Task: estimate the DFT-LDA result for an α-In2Se3-type monolayer of Al2Se3 at the transition state of uniform reversal with its dipole opposite to the polar form's (bottom metal fourfold, top metal sixfold, vertical external field D/ε0, field positive when up, atoms frozen) (remark: not checked against measurements).
Answer: energy relative to its polar form at 2 V/nm 27.35 meV per 5-atom cell